DFT results

GGA-PBEsol gives the point defect B_N (site 3 of 3) in Hf3Zr2TiN6 [P-3m1] (substituted fraction x = 1/24) (remark: doubtful) an energy of substitution of 2.35 eV.

PET-MAD-S 1.6 (machine-learned potential) predicts that the point defect Ga_Si (next to 5 Ir and 4 Ta) in TaIrSi [P21/m] (substituted fraction x = 1/12) has an energy of substitution of 1.11 eV.

r²SCAN predicts that the point defect As_Te (site 2 of 2) in Cu2CdSnSTe3 [Cm] (substituted fraction x = 1/12) has an energy of substitution of 0.69 eV.

PET-OMAD-S (machine-learned potential) predicts that Ru substituting for Cu in Cu3Sn [P63/mmc] (1 in 18) has an energy of substitution of 0.30 eV.

rVV10 gives P substituting for S (site 6 of 10) in ZrTi2Sn2S10 [P3m1] (1 in 30) an energy of substitution of 2.16 eV.

GGA-PBEsol gives the point defect In_Al (next to 2 P and 2 Sb) in Ga4Al2P3Sb3 [Cm] (substituted fraction x = 1/6) an energy of substitution of 0.33 eV.

DFT-LDA gives the point defect Co_Ni in ZrNi4In [F-43m] (substituted fraction x = 1/16) (remark: doubtful: it includes the strain energy of another functional's geometry) an energy of substitution of 0.22 eV.

HSE06+D3(BJ) gives the point defect Br_S (site 2 of 4) in Hf3SnS4Se4 [P3m1] (substituted fraction x = 1/12) (remark: doubtful: it includes the strain energy of another functional's geometry) an energy of substitution of 0.54 eV.

PET-OMAD-S (machine-learned potential) gives the point defect Tl_Al in La5Ag4Al [P4/mmm] (substituted fraction x = 1/4) an energy of substitution of -0.24 eV.

GGA-PBEsol gives the point defect In_Ag (6-fold site) in BaAg2Bi2 [P-1] (substituted fraction x = 1/12) an energy of substitution of 0.02 eV.

r2SCAN+SOC predicts that the point defect Pb_Si in SrPt2CuSi2 [P-3m1] (substituted fraction x = 1/8) (remark: doubtful: it includes the strain energy of another functional's geometry) has an energy of substitution of 1.37 eV.

HSE gives Cd substituting for Ti in Ti3Cu3O [Fd-3m] (1 in 12) an energy of substitution of 1.24 eV.

PET-MAD-S 1.6 (machine-learned potential) predicts that Bi substituting for Al in Al [I4/mmm] (1 in 36) has an energy of substitution of 1.65 eV.

r2SCAN+rVV10 gives the point defect Ta_Ge in Ni2GeO4 [Fd-3m] (substituted fraction x = 1/4) an energy of substitution of -1.96 eV.

BEEF-vdW gives the point defect Hf_Nb (site 1 of 2) in monoclinic Nb6C5 (substituted fraction x = 1/18) (remark: doubtful: it includes the strain energy of another functional's geometry) an energy of substitution of -0.77 eV.

OFR2 gives the point defect Au_Cu (site 4 of 4) in Cu11Al [P-62m] (substituted fraction x = 1/33) (remark: doubtful: it includes the strain energy of another functional's geometry) an energy of substitution of -0.03 eV.

r²SCAN predicts that the point defect Sn_Ge (site 2 of 3) in IrGe4 [P3121] (substituted fraction x = 1/24) has an energy of substitution of 0.14 eV.

vdW-DF-C09 gives the point defect Zn_In (site 4 of 4) in Ca2LaIn9 [P4/mmm] (substituted fraction x = 1/18) (remark: doubtful: it includes the strain energy of another functional's geometry) an energy of substitution of 0.48 eV.

r²SCAN gives the point defect Cu_Ag (site 2 of 2) in MgAg2SnTe4 [I-4] (substituted fraction x = 1/8) an energy of substitution of 0.22 eV.

r2SCAN+SOC predicts that Zr substituting for Ti (site 3 of 3) in HfNbTi3C5 [R3m] (1 in 12) (remark: doubtful: it includes the strain energy of another functional's geometry) has an energy of substitution of 0.29 eV.

PET-OMat-S (machine-learned potential) gives the point defect Mn_Cu in Ni2CuAl3 [P4/mmm] (substituted fraction x = 1/4) an energy of substitution of 0.02 eV.

HSE predicts that Au substituting for Rh (site 2 of 2) in VRh6Al [P4/mmm] (1 in 24) has an energy of substitution of 0.69 eV.

PET-OMat-S (machine-learned potential) gives Mn substituting for Mo (8-fold site) in TaMo4 [I4/mmm] (1 in 20) an energy of substitution of 0.64 eV.

HSE gives Mn substituting for Ru in RuZnSn4 [I4/mcm] (1 in 4) an energy of substitution of 3.29 eV.